{"compound": "SbTaCl8", "space_group": "P2/m", "method": "DFT-r2SCAN", "calculated smallest valence-to-conduction band gap at the same k-point [eV]": 0.843}
{"compound": "InGaAl2N4", "space_group": "Cm", "method": "SevenNet-l3i5 (machine-learned potential)", "atomic volume [Å^3/atom]": 12.1}
{"compound": "Co2Au3In3", "space_group": "P3m1", "system": "under uniaxial strain of -3% in the [0001] direction", "method": "rVV10", "lattice parameter a [Å]": 3.983, "c [Å]": 12.56, "calculated density [g/cm³]": 10.14, "mean NN distance [Å]": 2.652, "smallest first-neighbour distance of gold [Å]": 2.454, "longest center-to-vertex distance in the Au coordination polyhedron [Å]": 2.887}
{"compound": "Mg4NAsCl2", "space_group": "I-4m2", "method": "r2SCAN+D3(BJ)", "calculated smallest valence-to-conduction band gap at the same k-point [eV]": 2.044}